DFT results

Calculations on the dissociation of adsorbed MoH(CO)3 into adsorbed Mo(CO)3 and H on Mo(110) with rev-vdW-DF2 yield a Mo-H distance in the transition state (breaking bond) of 3.03 Å, a magnitude of the transition state's imaginary frequency (rigid slab) of 694 cm-1, a net Bader charge on the adsorbate in the transition state of -2.85 e and a zero-point correction to the forward barrier of -0.05 eV.

Calculations on the elementary step *MoH → *Mo + *H on the Si-terminated tetragonal MoSi<sub>2</sub>(112) surface with rev-vdW-DF2 (remark: the barrier may be too low, as DFT didn't follow the whole path) yield a Mo-H distance in the transition state (breaking bond) of 2.37 Å, a magnitude of the transition state's imaginary frequency (rigid slab) of 377 cm-1, a net Bader charge on the adsorbate in the transition state of -0.25 e and a zero-point correction to the forward barrier of -0.05 eV.